Simulation summary

According to a dielectric-dependent hybrid + SOC, PbZrO3/Ba0.5Ca0.5HfO3 on PbZrO3(001) (remark: this method failed a lab check: barrier for electrons) has a conduction band offset of Ba0.5Ca0.5HfO3 with respect to PbZrO3 of 1.393 eV.